DFT results

1. VRhGa2 [P-3m1]: r2SCAN meta-GGA volume 14.7 Å³ per atom
2. NaFeGeO4 [Pnma]: r2SCAN meta-GGA largest atomic moment 3.83 μB, magnetisation 0.00 T, lead of parallel spins over the best other order -36 meV per magnetic atom
3. hexagonal Ti₄GeN₃ [P6₃/mmc]: r2SCAN+DMFT at 600 K magnetic ions' share of the states at the poorer edge of the gap by DMFT, taken as 0 if there is no gap or a wide band sets it 0.00 %
4. Zr2C [R-3m]: r2SCAN meta-GGA net magnetic moment 0.00 μB per atom
5. cubic RbInGeCl₆ [F-43m]: r2SCAN meta-GGA calculated band gap 1.76 eV
6. monoclinic PdHf₂O₆ [C2/c]: r2SCAN meta-GGA formation energy -2.57 eV per atom
7. orthorhombic NiIr₂ [Immm]: r2SCAN meta-GGA density 18.81 g/cm³, energy above competing phases 7 meV/atom, cohesive energy 6.31 eV/atom, states at Fermi level 1.02 per eV per atom
8. monoclinic Fe₆H [C2/m]: r2SCAN meta-GGA shear modulus 60 GPa, Young's modulus 161 GPa
9. hexagonal TaMn₂AlC₂ [P6₃/mmc]: r2SCAN meta-GGA volume 11.4 Å³ per atom
10. hexagonal Nb₃Mn₃ZnGeSi(20-21) slab [P-6]: r2SCAN meta-GGA surface energy 2.06 J/m²
11. tetragonal VPd₅Cu₂ [P4/mmm], double counting: fixed, bands: pbesol, kelvin: 600: PBEsol+DMFT at 600 K with a fixed double counting, paramagnetic paramagnet's gap by DMFT 0.0 eV, mass enhancement by DMFT 1.48, electronic heat capacity coefficient γ by DMFT, per formula unit 16.0 mJ/(mol K²), paramagnet's largest lasting local moment along one axis by DMFT 0.83 μB, largest instantaneous local moment along one axis by DMFT 2.10 μB
12. orthorhombic Hf₂V₅Ni₃ [Cmcm]: r2SCAN meta-GGA density 9.27 g/cm³, energy above competing phases 104 meV/atom, cohesive energy 5.17 eV/atom, states at Fermi level 0.82 per eV per atom
13. monoclinic FePdGe₂ [P2₁/m]: r2SCAN meta-GGA net magnetic moment 0.00 μB per atom
14. Ga2RuO7 [P-1]: r2SCAN+rVV10 volume 12.3 Å³ per atom
15. hexagonal WMo₆Re₂C₉ [P-6m2]: r2SCAN meta-GGA net magnetic moment 0.00 μB per atom
16. monoclinic Cu₄I₃Br [Pm]: the RPA on formation and cohesion (on r2SCAN's orbitals) cohesive energy by the RPA 2.54 eV per atom, formation energy by the RPA -0.33 eV per atom
17. monoclinic diarsenic triselenide [P2₁/m]: r2SCAN+D4 formation energy -0.11 eV per atom [observed: As2Se3 (phase not stated): formation enthalpy -24.5 kcal/mol (298 K)]
18. monoclinic Cu₂GeO₄ [C2/m]: r2SCAN+U volume 10.7 Å³ per atom
19. orthorhombic magnesium heptaboride [Imma]: r2SCAN meta-GGA shear modulus 195 GPa, Young's modulus 435 GPa
20. Ni2Sc2Te5 [C2/m]: r2SCAN+rVV10 density 5.80 g/cm³, energy above competing phases 143 meV/atom, cohesive energy 4.17 eV/atom, states at Fermi level 0.55 per eV per atom
21. Ni7Mn23O40 [P-1]: r2SCAN+U bulk modulus 174 GPa
22. orthorhombic LaCu₂InO₅ [Pnma]: r2SCAN meta-GGA largest atomic moment 0.55 μB, magnetisation 0.00 T, lead of parallel spins over the best other order -111 meV per magnetic atom
23. orthorhombic Mg₂MnVO₄ [Pmma]: r2SCAN+U calculated least direct gap 2.27 eV
24. triclinic TiSnWO₇ [P-1]: r2SCAN meta-GGA volume 11.5 Å³ per atom